{"formula": "zinc oxide", "sg": "P63mc", "xc": "r²SCAN shifted to the HSE06 gap", "computed onset energy in excess of the band gap Eg [eV]": 0.01, "direct absorption onset at α = 10 μm⁻¹ [eV]": 3.08, "absorption coefficient at 589 nm from direct transitions [per μm]": 0.00, "ideal solar cell efficiency η (thickness L = 0.5 μm, direct absorption) [%]": 13.5}
{"formula": "Br5K2Rh", "sg": "Cmcm", "xc": "r²SCAN+rVV10", "shortest Rh–Br bond length [angstrom]": 2.50, "shortest K–Br bond length [angstrom]": 3.31}